sX-LDA run on PdSiS3 [C2/m] finished: onset of strong absorption (10 per μm) = 2.807 eV, reflectance at 589 nm = 23.81 %, refractive index at 589 nm = 2.906, extinction coefficient at 589 nm = 0.000, refractive index at 193 nm = 2.419, extinction coefficient at 193 nm = 1.110
HSEsol run on TiAl2 (10-10) surface [P63/mmc], film thickness 8.8 Å finished: density of states within about 0.2 eV of the Fermi level = 0.393 states/eV per atom
AM05 run on TiPtAu (101) surface [P4/nmm], film thickness 9.3 Å finished: work function = 4.66 eV
r²SCAN run on Ba2Pd4SnSb3 [P-4m2] finished: density of states within about 0.4 eV of the Fermi level = 0.500 states/eV per atom
PBEsol run on La3Ni2Ge2 [Immm] finished: density of states within about 0.2 eV of the Fermi level = 0.918 states/eV per atom
HSE06 run on CuMoO4 (110) surface [Cmcm], film thickness 14.4 Å finished: surface energy = 2.10 J/m2
GFN1-xTB (tight binding) run on W2SSe3 [Pmm2], P substituting for Se (site 1 of 3), 1 in 12 (remark: doubtful: it relaxed to a cell whose proportions differ from the given one's by over 8%) finished: calculated widest gap near the Fermi level = 0.659 eV, calculated gap between filled and empty levels = 0.000 eV
LDA run on SnHgSe2 [R3m], two-dimensional crystal, layer count 2 (remark: doubtful) finished: work function = 4.41 eV
HISS run on VPt8 [I4/mmm] finished: density of states within about 0.4 eV of the Fermi level = 0.717 states/eV per atom
PBEsol run on Rb2ZrCl4Br2 [I4/m] finished: energy of formation = -1.96 eV/atom
MS-PBEl run on Ni3Al (100) surface [Pmmn], film thickness 6.1 Å (remark: doubtful: it includes the strain energy of another functional's geometry) finished: surface energy = 2.10 J/m2
TASK run on V2MoTe6 [C2/m], sheet, 1 layer (remark: doubtful) finished: work function = 4.52 eV
PBEsol run on Ba5Mg [C2/m] finished: shortest distance between two atoms = 3.616 Å
HISS run on RbKNaSb (110) surface [F-43m], film thickness 14.4 Å finished: calculated band gap = 0.94 eV
LDA run on Pd3Se4 [I41/amd], Cl substituting for Se, 1 in 16 (remark: doubtful: it includes the strain energy of another functional's geometry) finished: substitution energy = -0.07 eV
HSE06 run on K2Te5 [C2/m], Sb dopant on a Te site (4-fold site), substitution level 1/20 (remark: doubtful: it includes the strain energy of another functional's geometry) finished: substitution energy = 0.91 eV
vdW-DF-cx run on SnPtS3Se [Cm], neutral S on the Se site, relative to the pure elements, supercell of 36 atoms (remark: doubtful: it includes the strain energy of another functional's geometry) finished: defect formation energy = -0.41 eV
PBEsol run on BaCdS2 (001) surface [Pnma], film thickness 6.9 Å finished: mean distance to the nearest neighbour = 2.601 Å, distance between the film's outermost nuclei = 6.095 Å, shortest distance between two atoms = 2.441 Å
r2SCAN+SOC run on MgMoN2 [P63/mmc] finished: calculated widest gap near the Fermi level = 0.843 eV, calculated gap between filled and empty levels = 0.843 eV
r2SCAN+SOC run on Zr3Ta4C7 [Cm], Hf substituting for Zr (site 2 of 3), 1 in 9 finished: density of states within about 0.4 eV of the Fermi level = 0.258 states/eV per atom
MS1 run on BaSr2Cu [R-3m], (11-20) surface, 8.7 Å film finished: density of states within about 0.2 eV of the Fermi level = 1.374 states/eV per atom
HSE06 run on CoCuIn3 [P3m1], Sn dopant on an In site (next to 3 Co and 3 Cu), substitution level 1/18 finished: density of states within about 0.4 eV of the Fermi level = 0.299 states/eV per atom
HSE06 run on MgLaY, thin film exposing the (100) face, around 8 angstroms thick, outermost magnesium swapped out for zinc finished: calculated band gap = 0.00 eV
PBEsol run on GaAlSb2 [Pca21], (100) surface, 15.0 Å film finished: ionization energy = 4.42 eV